Relaxed structures from a DFT study of interstitial H near the interface of amorphous HfO2 on amorphous In2O3

They can include metastable forms and reference structures, such as a clean host or a free molecule. Learned potentials proposed many of the starting structures, and made any amorphous part.

A periodic cell (HHf40In52O158, charge -1), relaxed in r2SCAN:
251
Lattice="11 0 0 0 11 0 0 0 26.2338" pbc="T T T"
O 10.891 9.495 0.005
Hf 7.735 8.12 0.203
Hf 5.584 5.487 0.308
O 9.539 7.151 0.265
O 5.838 9.473 0.261
O 10.973 4.571 0.417
O 3.89 6.443 0.515
O 1.05 0.855 0.576
In 1.81 5.677 0.551
In 9.834 0.231 0.658
O 7.732 0.858 0.752
O 2.709 3.68 0.997
O 2.778 9.701 1.107
In 5.719 0.361 1.388
In 0.748 2.912 1.419
In 4.294 8.3 1.369
O 3.776 1.296 1.606
O 6.489 7.181 1.6
O 8.677 9.345 1.646
O 9.876 1.998 1.924
In 10.754 8.333 1.878
O 1.536 7.242 2.038
In 7.914 2.923 2.052
O 5.6 4.608 2.092
In 2.105 0.174 2.449
O 6.117 2.022 2.639
In 4.206 3.092 2.699
O 1.017 4.761 2.902
O 8.267 4.822 2.928
O 0.21 10.178 3.06
O 5.596 10.204 3.215
O 1.339 1.975 3.3
In 7.467 9.272 3.288
In 6.495 5.98 3.424
O 4.276 7.522 3.357
In 10.148 5.338 3.583
O 10.061 7.453 3.695
In 2.382 6.469 3.751
In 10.249 1.505 3.957
O 8.231 2.153 4.148
O 3.522 4.554 4.159
O 7.144 7.65 4.435
O 2.678 10.632 4.501
In 6.353 1.028 4.606
O 4.378 2.068 4.659
In 1.603 3.627 4.657
O 10.445 3.485 4.83
In 4.238 9.101 4.788
O 7.941 10.53 4.869
In 0.81 9.651 5.049
O 2.256 8.094 5.208
O 6.453 5.073 5.406
In 8.95 7.599 5.529
In 8.323 3.664 5.648
O 1.351 5.63 5.554
O 10.69 0.524 5.71
O 9.266 5.578 5.679
In 4.82 3.788 5.829
O 5.1 10.717 6.087
In 3.235 0.91 6.158
O 6.717 2.455 6.29
O 1.849 2.572 6.427
O 10.348 8.933 6.435
O 4.623 7.982 6.597
In 8.967 10.579 6.664
In 2.696 6.782 6.927
In 10.848 5.064 6.965
In 6.052 6.436 7.14
O 7.654 7.953 7.114
O 4.224 5.278 7.237
O 4.236 2.408 7.441
In 0.326 1.666 7.548
O 9.754 3.284 7.567
O 1.879 10.916 7.599
In 5.678 9.474 7.83
In 6.05 1.527 8.009
O 7.392 10.852 8.04
O 1.595 5.014 8.148
O 1.502 7.718 8.311
O 10.098 0.198 8.391
In 0.373 9.405 8.545
In 2.97 3.592 8.59
O 7.284 5.245 8.597
O 9.946 6.099 8.6
O 4.706 0.061 8.97
O 5.994 7.783 9.021
In 8.261 7.328 9.058
O 1.499 2.131 9.366
In 9.078 4.101 9.479
In 2.691 0.305 9.643
O 9.568 8.939 9.628
In 0.942 6.197 9.737
O 6.583 2.401 9.782
In 8.625 10.992 10.002
O 4.149 4.009 10.183
In 6.099 4.51 10.165
O 1.383 9.886 10.397
O 9.37 2.04 10.601
O 10.781 4.585 10.582
O 2.8 6.655 10.792
O 6.724 10.219 10.829
H 4.038 9.046 10.915
In 5.517 0.964 10.987
In 5.694 8.243 11.068
In 0.403 2.672 11.203
O 7.862 7.489 11.153
O 3.525 1.087 11.416
O 7.883 4.464 11.355
O 0.375 7.161 11.494
O 5.614 6.081 11.603
In 2.178 8.43 11.698
In 9.704 8.348 11.782
O 1.942 3.977 11.983
In 3.677 5.188 11.958
O 9.085 10.367 12.011
In 8.305 2.715 12.474
O 6.77 1.304 12.576
In 7.496 6.113 12.742
In 0.088 5.425 12.771
O 0.869 1.402 12.883
O 10.23 3.587 13.041
In 2.934 2.321 13.078
O 4.616 3.572 13.142
O 5.922 8.677 13.18
In 7.217 10.337 13.186
O 0.22 9.021 13.344
O 9.407 6.824 13.376
O 3.151 8.782 13.507
In 10.366 10.891 13.548
O 9.18 1.526 14.073
O 3.888 5.969 14.095
O 7.262 3.59 14.294
O 1.6 3.768 14.491
O 3.588 0.933 14.559
O 6.452 6.17 14.558
O 0.723 6.323 14.619
O 8.788 9.376 14.616
Hf 0.108 2.549 14.7
Hf 4.648 7.93 14.674
In 2.236 10.278 14.658
Hf 5.386 4.276 14.839
Hf 10.455 7.951 15.057
O 6.85 0.304 15.159
O 0.524 0.437 15.273
Hf 2.376 5.454 15.485
Hf 7.911 2.16 15.652
O 1.22 8.719 15.703
O 9.671 3.537 15.75
O 6.268 8.444 15.858
O 3.627 3.852 15.988
O 3.859 9.67 16.005
Hf 4.881 0.543 16.146
O 9.168 6.442 16.23
O 5.88 2.545 16.273
O 3.411 7.101 16.31
Hf 7.155 6.804 16.5
Hf 8.049 10 16.467
O 9.114 0.751 16.616
O 0.856 2.381 16.725
O 5.746 5.312 16.746
O 10.015 9.247 16.865
Hf 9.376 4.673 17.325
Hf 2.337 8.474 17.33
Hf 0.086 0.671 17.429
O 1.724 5.022 17.369
O 8.022 3.16 17.547
O 6.22 10.667 17.486
O 3.63 1.097 17.604
Hf 2.571 3.082 17.636
O 7.836 8.308 17.807
O 1.504 10.317 17.921
Hf 6.232 3.921 18.029
O 0.703 7.444 18.125
O 7.657 5.566 18.29
O 4.404 3.339 18.585
O 10.607 4.421 18.822
Hf 9.949 8.564 18.798
O 8.491 10.329 18.827
O 1.507 1.592 19.023
O 10.073 1.525 19.057
Hf 6.576 9.64 19.124
O 3.217 8.979 19.179
Hf 1.223 5.785 19.346
Hf 2.926 0.099 19.363
O 5.845 7.797 19.387
O 2.13 3.844 19.631
O 3.177 6.187 19.59
O 9.095 7.135 19.906
O 4.969 10.694 19.92
Hf 0.247 2.879 20.133
O 6.127 4.426 20.106
Hf 7.162 6.362 20.212
O 10.519 9.854 20.24
Hf 8.948 0.555 20.429
Hf 4.085 3.628 20.534
Hf 4.035 7.615 20.505
O 7.213 1.76 20.605
O 0.537 7.372 20.645
O 3.671 1.661 20.819
O 7.188 10.208 21.07
O 0.301 4.869 21.204
O 1.955 10.693 21.229
O 8.435 5.096 21.308
O 9.591 2.447 21.358
Hf 5.625 0.742 21.533
O 5.495 6.605 21.521
Hf 0.863 9.051 21.718
Hf 7.458 3.447 21.84
Hf 9.928 6.483 21.828
O 1.096 2.423 22.009
O 3.202 4.689 21.997
O 7.813 7.567 21.985
O 2.809 8.017 22.052
O 5.382 2.816 22.168
O 9.349 0.077 22.38
O 10.03 8.481 22.631
O 4.278 10.885 22.743
Hf 2.492 1.025 22.816
Hf 8.06 9.52 22.878
Hf 1.332 4.408 23.025
O 6.48 4.741 23.221
O 0.667 6.427 23.216
Hf 10.25 1.745 23.291
Hf 6.51 6.766 23.368
O 6.807 0.28 23.541
O 8.23 2.738 23.523
Hf 4.458 4.364 23.619
O 6.177 8.793 23.655
O 0.839 0.558 23.845
O 3.002 2.792 23.82
O 1.174 9.006 23.812
O 9.227 6.246 23.891
O 10.772 3.613 24.021
O 4.587 6.4 23.991
Hf 2.645 7.28 24.01
O 2.508 5.2 24.52
Hf 5.054 10.28 24.546
Hf 10.488 7.84 24.673
O 8.605 8.986 24.791
O 3.163 0.411 24.874
O 3.536 8.888 24.929
O 9.382 1.09 25.035
Hf 7.452 1.732 25.109
In 9.401 4.709 25.311
O 6.928 6.526 25.407
O 4.979 3.866 25.522
Hf 1.783 10.084 25.532
O 5.493 1.121 25.585
O 1.286 7.351 25.601
In 3.539 2.234 25.88
O 7.842 3.573 26.18

A periodic cell (HHf40In52O158, charge -1), relaxed in r2SCAN:
251
Lattice="11 0 0 0 11 0 0 0 26.2338" pbc="T T T"
O 10.876 9.518 0.042
Hf 7.71 8.188 0.229
Hf 5.567 5.492 0.332
O 9.509 7.192 0.293
O 5.825 9.496 0.269
O 10.967 4.595 0.432
In 9.818 0.258 0.599
O 1.073 0.842 0.572
In 1.791 5.718 0.571
O 3.885 6.465 0.574
O 7.717 0.9 0.729
O 2.711 3.695 1.001
O 2.796 9.665 1.139
In 5.725 0.359 1.392
In 0.759 2.925 1.426
In 4.349 8.307 1.445
O 3.771 1.277 1.6
O 6.515 7.237 1.693
O 8.66 9.385 1.686
O 9.911 1.985 1.87
In 10.701 8.345 1.924
In 7.933 2.858 2.034
O 5.571 4.624 2.111
O 1.471 7.244 2.103
In 2.129 0.144 2.462
O 6.091 2.036 2.634
In 4.178 3.076 2.694
O 1.02 4.741 2.893
O 8.242 4.681 3.097
O 0.211 10.177 3.116
O 5.642 10.143 3.206
O 1.373 1.938 3.29
In 7.495 9.12 3.349
O 4.261 7.476 3.408
In 6.488 5.933 3.466
In 10.164 5.326 3.623
O 9.938 7.434 3.719
In 2.36 6.421 3.782
In 10.296 1.36 3.886
O 8.258 1.911 4.039
O 3.49 4.502 4.186
In 6.347 0.903 4.525
O 2.716 10.515 4.478
O 4.335 1.977 4.618
O 7.121 7.553 4.562
O 10.415 3.376 4.701
In 1.557 3.586 4.668
In 4.266 9.007 4.87
O 7.907 10.375 4.95
In 0.845 9.586 5.099
O 2.267 8.009 5.293
In 8.306 3.538 5.429
O 6.413 4.971 5.4
O 1.218 5.568 5.541
O 10.712 0.427 5.687
O 9.239 5.446 5.693
In 8.954 7.474 5.67
In 4.801 3.674 5.8
In 3.218 0.839 6.096
O 6.691 2.357 6.146
O 5.143 10.666 6.121
O 1.829 2.501 6.418
O 10.381 8.831 6.473
O 4.655 7.87 6.654
In 9.011 10.499 6.667
In 2.631 6.654 6.966
In 10.735 4.856 7.056
In 6.045 6.272 7.13
O 4.201 5.147 7.234
O 7.599 7.835 7.228
O 9.605 2.988 7.329
O 4.229 2.28 7.433
In 0.343 1.5 7.514
O 1.901 10.791 7.492
In 6.02 1.263 7.752
In 5.795 9.23 7.891
O 1.614 4.94 8.062
O 7.433 10.697 8.08
O 10.099 6.438 8.318
O 10.161 -0.001 8.401
In 2.989 3.523 8.544
O 7.301 5.084 8.548
O 1.719 7.608 8.549
In 0.325 9.117 8.586
O 4.728 10.846 8.896
In 8.263 7.058 9.134
O 5.977 7.546 9.159
O 1.569 2.02 9.306
In 8.698 3.352 9.255
In 2.679 0.163 9.499
O 6.655 2.316 9.47
O 10.54 4.147 9.721
In 0.751 5.949 9.671
O 9.508 8.795 9.73
In 8.64 10.715 10.039
In 6.071 4.422 10.143
O 4.097 4.038 10.188
O 1.368 9.841 10.372
O 9.328 1.677 10.573
In 5.625 0.777 10.685
O 6.661 9.948 10.818
In 0.422 2.765 11.007
O 3.662 0.931 11.21
O 7.896 4.181 11.186
In 5.691 7.891 11.211
O 1.705 4.687 11.327
O 0.391 7.095 11.327
O 7.933 7.161 11.264
O 3.57 7.348 11.286
O 5.755 5.78 11.751
In 9.656 8.196 11.827
In 3.662 5.333 11.947
In 1.946 8.498 11.875
O 8.889 10.17 12.229
In 8.337 2.506 12.335
O 6.628 1.272 12.402
O 1.184 1.683 12.714
O 10.297 3.614 12.673
In 0.375 5.434 12.848
In 7.692 5.655 12.809
In 3.236 2.062 12.877
O 4.421 3.672 13.114
In 6.961 10.348 13.15
O 5.797 8.653 13.194
O 0.15 8.924 13.242
O 9.61 6.595 13.429
O 3.08 9.061 13.535
H 1.438 6.727 13.794
O 9.302 1.548 13.941
In 10.111 10.632 13.869
O 7.226 3.609 13.99
O 1.526 4.107 14.164
O 4.018 6.044 14.196
Hf 0.23 2.598 14.432
O 3.716 0.944 14.542
O 6.732 6.069 14.62
Hf 4.479 8.073 14.732
Hf 5.372 4.391 14.798
In 2.211 10.419 14.789
Hf 10.501 7.66 15.03
O 8.994 9.199 15.03
O 6.969 0.348 15.096
O 0.521 0.557 15.142
O 9.716 3.658 15.296
Hf 7.989 2.396 15.518
Hf 2.371 5.492 15.525
O 1.027 8.789 15.701
O 0.322 5.911 15.757
O 3.543 3.858 15.879
O 6.044 8.424 15.915
O 3.784 9.781 16.082
Hf 4.951 0.683 16.17
O 5.963 2.653 16.187
O 9.079 6.629 16.308
O 3.226 7.248 16.256
O 0.862 2.609 16.529
Hf 7.076 6.898 16.54
O 9.129 1.076 16.561
Hf 8.164 10.251 16.639
O 5.613 5.374 16.68
Hf 9.906 4.857 16.85
O 8.14 3.685 17.188
Hf 2.244 8.623 17.339
O 10.161 9.93 17.344
Hf 0.081 0.835 17.432
O 6.204 10.739 17.435
O 1.994 5.127 17.507
O 3.72 1.26 17.612
Hf 2.607 3.168 17.655
O 7.922 8.523 17.798
O 1.655 10.551 17.763
Hf 6.322 4.132 18.02
O 0.654 7.563 18.166
O 7.328 5.883 18.374
O 4.443 3.551 18.548
O 10.671 4.546 18.701
O 1.481 1.738 18.918
Hf 9.997 8.663 18.912
O 8.291 10.665 18.857
O 10.067 1.641 19.063
Hf 6.519 9.773 19.149
O 3.125 9.083 19.188
Hf 2.92 0.214 19.343
Hf 1.24 5.882 19.378
O 5.804 7.95 19.446
O 2.132 3.917 19.69
O 3.176 6.289 19.698
O 4.925 10.809 19.906
O 8.995 7.293 19.989
Hf 0.209 3.032 20.103
O 6.137 4.494 20.177
Hf 7.09 6.479 20.285
O 10.438 9.995 20.319
Hf 8.906 0.699 20.453
Hf 4.085 3.748 20.519
Hf 4.003 7.768 20.546
O 7.167 1.874 20.631
O 0.462 7.54 20.641
O 3.663 1.777 20.784
O 7.116 10.289 21.117
O 0.271 4.997 21.17
O 1.921 10.807 21.183
O 8.419 5.205 21.341
O 9.558 2.582 21.351
Hf 5.591 0.847 21.555
O 5.429 6.744 21.579
Hf 9.874 6.606 21.848
Hf 0.832 9.18 21.777
Hf 7.42 3.566 21.852
O 1.065 2.538 21.982
O 3.186 4.767 22.02
O 7.781 7.66 22.09
O 2.756 8.146 22.08
O 5.342 2.897 22.216
O 9.27 0.201 22.409
O 9.998 8.594 22.681
O 4.233 10.967 22.736
Hf 2.445 1.122 22.802
Hf 8.021 9.617 22.909
Hf 1.303 4.501 23.012
O 6.439 4.845 23.233
O 0.661 6.522 23.198
Hf 10.215 1.852 23.274
Hf 6.445 6.864 23.426
O 8.194 2.843 23.541
O 6.758 0.38 23.555
Hf 4.422 4.423 23.633
O 6.141 8.889 23.693
O 0.782 0.63 23.762
O 2.97 2.85 23.836
O 9.234 6.327 23.935
O 1.145 9.079 23.86
O 10.748 3.711 24.013
O 4.534 6.463 24.035
Hf 2.604 7.34 24.022
O 2.462 5.256 24.537
Hf 5.002 10.353 24.548
Hf 10.46 7.915 24.707
O 8.578 9.078 24.839
O 3.103 0.453 24.868
O 3.52 8.939 24.932
O 9.358 1.191 25.027
Hf 7.415 1.807 25.098
In 9.389 4.772 25.338
O 4.964 3.9 25.529
O 6.883 6.596 25.457
O 5.459 1.165 25.604
O 1.27 7.406 25.63
Hf 1.794 10.093 25.597
In 3.519 2.255 25.884
O 7.812 3.647 26.21

A periodic cell (HHf40In52O158, charge -1), relaxed in r2SCAN:
251
Lattice="11 0 0 0 11 0 0 0 26.2338" pbc="T T T"
O 10.885 9.481 0.014
Hf 7.722 8.125 0.214
Hf 5.587 5.475 0.331
O 9.528 7.141 0.266
O 5.835 9.458 0.264
O 10.995 4.557 0.402
O 3.896 6.439 0.525
In 9.842 0.224 0.633
O 1.065 0.825 0.571
In 1.814 5.681 0.554
O 7.736 0.856 0.744
O 2.722 3.667 0.994
O 2.791 9.666 1.114
In 5.731 0.332 1.396
In 0.762 2.903 1.428
In 4.315 8.279 1.418
O 3.78 1.26 1.6
O 6.497 7.166 1.632
O 8.663 9.321 1.675
O 9.901 1.97 1.902
In 10.727 8.302 1.898
In 7.926 2.859 2.046
O 5.58 4.593 2.108
O 1.519 7.223 2.064
In 2.12 0.136 2.457
O 6.099 2.005 2.642
In 4.187 3.057 2.707
O 1.012 4.729 2.895
O 8.268 4.737 2.97
O 0.202 10.16 3.063
O 5.621 10.156 3.233
O 1.366 1.934 3.293
In 7.488 9.179 3.348
O 4.252 7.493 3.394
In 6.516 5.917 3.451
In 10.153 5.308 3.623
O 10.063 7.432 3.749
In 2.354 6.42 3.785
In 10.274 1.412 3.93
O 8.233 2.004 4.101
O 3.496 4.498 4.176
O 7.19 7.553 4.487
O 2.669 10.547 4.514
In 6.326 0.941 4.585
O 4.338 1.986 4.661
In 1.571 3.585 4.67
O 10.426 3.396 4.763
In 4.221 9.031 4.858
O 7.893 10.439 4.942
In 0.783 9.565 5.04
O 2.236 8.021 5.272
O 6.419 4.984 5.412
In 8.294 3.547 5.557
O 1.257 5.565 5.56
O 10.7 0.444 5.699
O 9.227 5.455 5.668
In 8.982 7.488 5.656
In 4.789 3.702 5.83
In 3.188 0.848 6.163
O 6.67 2.362 6.245
O 5.078 10.673 6.176
O 1.814 2.518 6.434
O 10.368 8.875 6.47
O 4.618 7.903 6.641
In 8.98 10.509 6.684
In 10.748 4.902 7.033
In 2.612 6.702 6.99
O 4.177 5.191 7.229
In 6.024 6.326 7.155
O 7.601 7.88 7.164
O 9.597 3.068 7.412
In 0.318 1.562 7.548
O 4.193 2.332 7.484
O 1.875 10.877 7.646
In 5.98 1.356 7.916
In 5.702 9.32 7.894
O 1.568 4.99 8.126
O 7.383 10.75 8.082
O 10.074 6.45 8.277
O 10.106 0.089 8.408
O 1.66 7.665 8.542
In 2.962 3.59 8.592
O 7.268 5.119 8.607
In 0.401 9.279 8.621
O 4.678 10.937 9.042
In 8.278 7.156 9.077
O 5.994 7.613 9.08
In 8.65 3.454 9.34
O 1.487 2.146 9.369
O 6.601 2.376 9.636
In 2.635 0.327 9.681
In 0.685 6.043 9.705
O 9.567 8.847 9.686
O 10.421 4.322 9.896
In 8.609 10.779 10.012
O 4.035 4.267 10.189
In 6.027 4.508 10.232
O 1.351 9.937 10.498
O 9.308 1.784 10.639
O 6.673 9.979 10.82
In 5.562 0.783 10.903
O 3.609 7.537 10.988
In 0.337 2.91 11.091
In 5.685 8.014 11.131
O 7.948 7.284 11.176
O 3.611 1.287 11.323
O 7.818 4.247 11.329
O 0.478 7.136 11.437
O 1.633 4.715 11.461
O 5.721 5.94 11.783
In 9.722 8.256 11.806
In 3.591 5.565 11.903
In 2.061 8.511 11.96
O 9.032 10.262 12.072
In 8.278 2.552 12.44
O 6.742 1.123 12.514
O 0.965 1.597 12.729
In 7.696 5.872 12.75
O 10.246 3.72 12.87
In 0.322 5.55 13.001
In 3.051 2.371 13.052
O 4.396 3.924 13.197
O 5.82 8.605 13.178
O 0.202 9.024 13.295
In 7.197 10.188 13.251
In 10.54 10.992 13.274
O 9.542 6.798 13.405
O 3.235 9.461 13.395
O 2.872 6.751 13.581
O 9.309 1.549 14.006
O 7.195 3.338 14.161
O 1.652 3.909 14.162
O 3.688 1.153 14.63
Hf 0.123 2.681 14.579
O 6.892 5.842 14.644
Hf 4.346 8.156 14.61
O 8.686 9.233 14.693
H 4.491 5.901 14.78
In 2.247 10.561 14.796
Hf 5.468 4.231 14.898
O 0.608 6.271 14.989
O 0.49 0.587 15.14
Hf 10.444 7.983 15.143
O 6.918 0.333 15.157
Hf 2.523 5.546 15.401
Hf 7.978 2.182 15.633
O 9.677 3.635 15.632
O 1.235 8.855 15.633
O 6.017 8.296 15.782
O 3.604 3.85 15.933
O 3.832 9.788 16.02
Hf 4.942 0.63 16.188
O 5.944 2.564 16.33
O 9.183 6.571 16.314
O 3.332 7.216 16.276
Hf 7.076 6.821 16.444
Hf 8.109 10.061 16.477
O 9.173 0.807 16.604
O 0.913 2.498 16.591
O 5.731 5.285 16.783
O 10.058 9.325 16.885
Hf 9.412 4.777 17.255
O 1.829 5.106 17.349
Hf 2.263 8.552 17.322
Hf 0.122 0.816 17.392
O 8.094 3.23 17.481
O 6.252 10.688 17.468
O 3.687 1.153 17.635
Hf 2.594 3.19 17.616
O 7.79 8.384 17.731
O 1.519 10.438 17.844
Hf 6.303 3.944 18.072
O 0.682 7.508 18.105
O 7.672 5.596 18.298
O 4.424 3.428 18.57
O 10.642 4.476 18.755
Hf 9.94 8.618 18.804
O 8.505 10.363 18.821
O 1.508 1.691 18.946
O 10.089 1.569 19.039
Hf 6.59 9.658 19.107
O 3.171 9.048 19.157
Hf 2.936 0.161 19.345
Hf 1.243 5.838 19.315
O 5.847 7.825 19.364
O 2.143 3.909 19.636
O 3.177 6.268 19.594
O 9.054 7.214 19.907
O 4.97 10.692 19.919
Hf 0.249 2.946 20.118
O 6.141 4.453 20.135
Hf 7.154 6.396 20.217
O 10.526 9.902 20.239
Hf 8.962 0.588 20.421
Hf 4.092 3.658 20.525
Hf 4.038 7.699 20.491
O 7.214 1.79 20.579
O 0.515 7.42 20.62
O 3.682 1.69 20.783
O 7.202 10.229 21.057
O 0.293 4.909 21.177
O 1.945 10.742 21.207
O 9.594 2.481 21.341
O 8.447 5.125 21.294
Hf 5.636 0.758 21.528
O 5.481 6.67 21.512
Hf 0.865 9.089 21.717
Hf 7.459 3.479 21.829
Hf 9.922 6.521 21.82
O 1.106 2.464 21.981
O 3.207 4.709 21.993
O 7.813 7.581 22.006
O 2.798 8.066 22.038
O 5.385 2.827 22.164
O 9.341 0.109 22.371
O 10.028 8.514 22.631
O 4.274 10.917 22.734
Hf 2.483 1.051 22.81
Hf 8.06 9.543 22.878
Hf 1.329 4.438 23.006
O 6.47 4.775 23.195
O 0.68 6.459 23.187
Hf 10.245 1.776 23.279
Hf 6.482 6.796 23.372
O 6.802 0.304 23.523
O 8.22 2.759 23.514
Hf 4.453 4.377 23.618
O 6.17 8.824 23.644
O 0.827 0.591 23.817
O 3.01 2.802 23.817
O 1.167 9.03 23.816
O 9.25 6.264 23.895
O 10.767 3.644 23.997
O 4.565 6.419 23.972
Hf 2.633 7.297 23.995
O 2.5 5.213 24.512
Hf 5.04 10.293 24.539
Hf 10.484 7.86 24.676
O 8.594 8.998 24.799
O 3.149 0.414 24.87
O 3.535 8.899 24.911
O 9.378 1.106 25.021
Hf 7.449 1.748 25.1
In 9.41 4.73 25.323
O 6.906 6.539 25.412
O 4.989 3.871 25.515
O 5.496 1.116 25.588
O 1.287 7.359 25.598
Hf 1.793 10.074 25.555
In 3.549 2.228 25.879
O 7.848 3.578 26.181

A periodic cell (HHf40In52O158, charge -1), relaxed in r2SCAN:
251
Lattice="11 0 0 0 11 0 0 0 26.2338" pbc="T T T"
O 10.88 9.499 0.021
Hf 7.714 8.153 0.221
Hf 5.567 5.502 0.336
O 9.523 7.159 0.271
O 5.84 9.481 0.26
O 10.994 4.58 0.399
O 3.884 6.474 0.54
In 9.838 0.244 0.632
O 1.065 0.837 0.574
In 1.803 5.71 0.579
O 7.732 0.876 0.747
O 2.719 3.688 0.998
O 2.798 9.678 1.125
In 5.728 0.352 1.398
In 0.758 2.924 1.428
In 4.332 8.305 1.449
O 3.776 1.278 1.601
O 6.486 7.202 1.651
O 8.658 9.339 1.684
O 9.899 1.99 1.895
In 10.712 8.325 1.914
In 7.923 2.872 2.049
O 5.566 4.618 2.111
O 1.502 7.25 2.088
In 2.119 0.15 2.462
O 6.09 2.027 2.643
In 4.178 3.075 2.71
O 1.003 4.747 2.885
O 8.255 4.741 2.996
O 0.195 10.181 3.071
O 5.617 10.157 3.22
O 1.364 1.949 3.288
O 4.247 7.498 3.416
In 7.483 9.174 3.357
In 6.5 5.93 3.464
In 10.148 5.328 3.634
In 2.344 6.434 3.797
O 10.033 7.451 3.76
In 10.274 1.416 3.92
O 8.228 1.99 4.09
O 3.482 4.51 4.184
O 7.176 7.558 4.51
O 2.668 10.546 4.505
In 6.314 0.942 4.579
O 4.327 1.994 4.656
O 10.412 3.405 4.742
In 1.555 3.6 4.666
In 4.218 9.034 4.881
O 7.875 10.436 4.951
In 0.782 9.579 5.051
O 2.23 8.031 5.292
O 6.4 4.987 5.416
In 8.274 3.55 5.528
O 1.22 5.579 5.547
O 10.69 0.446 5.691
O 9.209 5.457 5.675
In 8.97 7.489 5.683
In 4.771 3.705 5.837
In 3.18 0.855 6.148
O 6.65 2.367 6.232
O 5.075 10.68 6.173
O 1.798 2.51 6.411
O 10.36 8.883 6.478
O 4.614 7.908 6.664
In 8.974 10.526 6.681
In 10.717 4.881 7.044
In 2.595 6.696 6.992
O 4.166 5.194 7.236
In 6.012 6.323 7.164
O 7.578 7.886 7.186
O 9.56 3.036 7.367
In 0.316 1.556 7.535
O 4.171 2.333 7.49
O 1.87 10.855 7.61
In 5.963 1.351 7.896
In 5.719 9.308 7.91
O 1.562 4.978 8.089
O 7.383 10.761 8.084
O 10.066 6.475 8.256
O 10.111 0.084 8.405
In 2.955 3.597 8.621
O 7.257 5.128 8.599
O 1.673 7.654 8.567
In 0.37 9.241 8.604
O 4.69 10.928 9.03
In 8.267 7.15 9.094
O 5.988 7.615 9.129
O 1.494 2.121 9.346
In 8.613 3.422 9.296
In 2.641 0.306 9.627
O 6.587 2.384 9.616
In 0.67 6.002 9.684
O 9.537 8.852 9.685
O 10.408 4.27 9.775
In 8.61 10.788 10.006
O 4.047 4.273 10.2
In 6.033 4.532 10.245
O 1.353 9.93 10.463
O 9.294 1.789 10.628
O 6.683 9.998 10.845
In 5.566 0.797 10.892
In 0.308 2.899 11.052
O 3.646 7.5 11.127
O 7.939 7.281 11.206
In 5.719 7.998 11.198
O 3.593 1.178 11.328
O 7.851 4.27 11.295
O 1.601 4.644 11.341
O 0.419 7.149 11.363
O 5.736 5.905 11.834
In 9.703 8.271 11.815
In 2.017 8.507 11.882
In 3.578 5.503 11.965
O 9.055 10.288 12.067
In 8.284 2.594 12.426
O 6.738 1.187 12.507
O 0.941 1.612 12.725
In 7.743 5.846 12.778
O 10.249 3.757 12.854
In 3.024 2.296 13.032
In 0.384 5.563 12.971
O 4.405 3.791 13.127
H 2.218 6.415 13.057
O 5.865 8.69 13.224
In 7.224 10.266 13.241
O 0.232 9.034 13.292
In 10.514 10.992 13.338
O 9.579 6.81 13.42
O 3.155 9.088 13.548
O 9.287 1.593 14.004
O 7.192 3.487 14.142
O 1.637 3.947 14.19
O 4.218 6.13 14.368
O 3.663 1.058 14.589
Hf 0.126 2.705 14.573
O 6.894 5.996 14.659
O 8.748 9.334 14.681
Hf 5.411 4.392 14.805
Hf 4.557 8.159 14.761
In 2.267 10.463 14.796
O 0.655 6.349 15.002
O 0.527 0.596 15.136
Hf 10.454 8.022 15.143
O 6.901 0.392 15.155
Hf 2.472 5.569 15.519
Hf 7.944 2.25 15.606
O 9.68 3.679 15.626
O 1.2 8.883 15.707
O 3.599 3.89 15.936
O 6.212 8.471 15.875
O 3.872 9.816 16.091
Hf 4.933 0.677 16.191
O 5.919 2.641 16.28
O 9.224 6.601 16.337
O 3.313 7.262 16.357
Hf 7.157 6.861 16.491
Hf 8.087 10.105 16.481
O 9.146 0.869 16.583
O 0.891 2.517 16.598
O 5.705 5.389 16.748
O 10.051 9.412 16.906
Hf 9.424 4.782 17.268
Hf 0.095 0.823 17.38
O 1.817 5.118 17.395
Hf 2.239 8.58 17.393
O 8.064 3.277 17.465
O 6.25 10.759 17.484
O 3.672 1.211 17.635
Hf 2.584 3.18 17.64
O 7.85 8.416 17.804
O 1.516 10.475 17.878
Hf 6.26 4.01 18.014
O 0.656 7.533 18.16
O 7.67 5.636 18.279
O 4.41 3.477 18.569
O 10.639 4.492 18.777
Hf 9.898 8.656 18.803
O 8.483 10.433 18.824
O 10.091 1.59 19.042
O 1.505 1.722 18.951
Hf 6.578 9.711 19.121
O 3.16 9.079 19.21
Hf 2.927 0.197 19.365
Hf 1.228 5.865 19.376
O 5.846 7.868 19.379
O 3.168 6.295 19.614
O 2.14 3.929 19.655
O 9.083 7.208 19.92
O 4.963 10.744 19.919
Hf 0.249 2.962 20.13
O 6.145 4.488 20.107
Hf 7.159 6.425 20.219
O 10.498 9.913 20.258
Hf 8.955 0.623 20.431
Hf 4.095 3.7 20.531
Hf 4.041 7.717 20.52
O 7.211 1.815 20.598
O 0.542 7.431 20.686
O 3.675 1.73 20.79
O 7.189 10.257 21.066
O 0.291 4.931 21.195
O 1.933 10.778 21.213
O 9.591 2.509 21.346
O 8.437 5.154 21.308
Hf 5.628 0.794 21.539
O 5.492 6.681 21.522
Hf 0.857 9.121 21.735
Hf 7.454 3.506 21.834
Hf 9.916 6.548 21.842
O 1.098 2.488 21.998
O 3.202 4.738 22.004
O 7.813 7.615 22.001
O 2.807 8.091 22.066
O 5.379 2.865 22.164
O 9.333 0.137 22.381
O 10.025 8.54 22.651
O 4.266 10.942 22.738
Hf 2.476 1.077 22.825
Hf 8.055 9.571 22.886
Hf 1.324 4.459 23.03
O 6.471 4.793 23.212
O 0.653 6.466 23.234
Hf 10.238 1.8 23.286
Hf 6.504 6.812 23.384
O 6.794 0.327 23.528
O 8.212 2.776 23.514
Hf 4.45 4.406 23.628
O 6.168 8.841 23.647
O 0.818 0.609 23.821
O 3.002 2.829 23.828
O 1.167 9.048 23.829
O 9.208 6.295 23.901
O 10.753 3.669 24.007
O 4.578 6.442 23.989
Hf 2.639 7.32 24.017
O 2.506 5.238 24.523
Hf 5.038 10.312 24.542
Hf 10.482 7.88 24.692
O 8.586 9.024 24.809
O 3.142 0.433 24.876
O 3.538 8.921 24.92
O 9.371 1.129 25.026
Hf 7.443 1.773 25.106
In 9.399 4.762 25.333
O 6.9 6.562 25.431
O 4.984 3.893 25.523
O 5.491 1.139 25.59
O 1.291 7.392 25.618
Hf 1.794 10.086 25.573
In 3.546 2.248 25.886
O 7.846 3.597 26.186
